Calculated properties

compound & case & method & remark & nuclear quadrupole coupling constant C_Q of ¹⁷O [MHz] \\
\hline
low-density amorphous structure of InGaZnO4 at 5.24 grams per cubic centimetre & O atom (bonded to 2 In and 2 Zn; 3.64 Å from the defect) at interstitial H (charge -1; as a hydroxyl; nearest metals Ga at 2.6 Å, In at 2.7 Å, In at 2.7 Å, In at 2.9 Å and Zn at 3.0 Å) & LAK on r²SCAN geometries & such values missed their lab check; a learned potential made the glass; metals trap two of the electrons, and in HSE06 such forms are almost never as stable as charge +1; includes a lasting rearrangement of the glass & 5.73 \\